Calculated properties

Compound	Space group	System	Functional	Calculated band-gap energy [eV]
Mg3Zn2O5	I4/mmm	-	DFT-PBEsol	2.13
PdNi$_{2}$Ga	P4/mmm	-	PBEsol+DMFT	0.00
Al$_{3}$NAs$_{2}$	I-4m2	+1.5% biaxial strain in the (001) plane	hybrid DFT (HSE06)	1.21
Al2H5F	C2	-	hybrid DFT (HSE06)	4.27